{"formula": "Ba₂O₈Sn₃", "sg": "C2/m", "case": "K substituting for Ba, under the most favorable growth conditions for the defect", "xc": "r²SCAN with HSE06 band edges", "ΔHf (EF = E_VBM + Eg/2) [eV]": 0.66}
{"formula": "zinc blende AlN(1 1 0) surface", "case": "outermost layer AlN, subsurface AlN", "xc": "r²SCAN", "change in distance of the outermost Al atoms from the slab midplane on relaxation [Å]": -0.20, "change in distance of the outermost N atoms from the slab midplane on relaxation [Å]": -0.02}
{"formula": "Ti0.7Mn2.3AlC", "sg": "Pm-3m", "case": "random alloy", "xc": "r²SCAN", "mean nearest-neighbor Ti–C bond distance [Å]": 2.07, "mean nearest-neighbor Mn–C bond distance [Å]": 1.99}
{"formula": "Cu₃La₃Sb₄", "sg": "I-43d", "case": "Sn substituting for Sb, under the most favorable growth conditions for the defect", "xc": "r²SCAN with HSE06 band edges", "ΔHf (EF = E_VBM + Eg/2) [eV]": 0.76}
{"formula": "As₃Sr", "sg": "C2/m", "case": "neutral vacancy on the As sublattice, Wyckoff 8j, x = 0.14, y = 0.23, z = 0.81, arsenic-rich growth", "xc": "r²SCAN+rVV10", "formation energy of the unrelaxed defect [eV]": 1.47}
{"formula": "wolframite-type InO₄V", "sg": "P2/c", "case": "Sn substituting for In", "xc": "r²SCAN with HSE06 band edges", "remark": "further charges may be stable", "free-to-bound emission linewidth at room temperature (hole capture in charge state 0) [eV]": 0.45}
{"formula": "BaGa2Si2O8", "sg": "C2/c", "case": "(110) surface, ending in O over Si, from the bulk band edges", "xc": "HSE", "EA [eV]": 2.56}
{"formula": "Al₂Sb₆Sr₅", "sg": "Pnma", "case": "Se substituting for Sb, position 8d, fractional coordinates 0.17, 0.56, 0.17, growth limit with the lowest E_form for this defect", "xc": "r²SCAN+rVV10 with HSE06 band edges", "remark": "further charges may be stable", "ΔHf (EF = E_VBM + Eg/2) [eV]": 1.15}